Computed values

MgV$_{2}$Te$_{4}$ (C2/m) was studied in HSE06 hybrid DFT, where its largest spin moment on one atom equals 2.252 μB.

Fe$_{4}$Al$_{3}$ (I4/mmm) (+3% axial strain in the [001] direction) was studied in PBEsol+DMFT, where its largest lasting moment of a d shell in the paramagnet equals 1.523 μB, its largest instantaneous moment of a d shell equals 2.197 μB and its mass enhancement of the quasiparticles equals 3.611.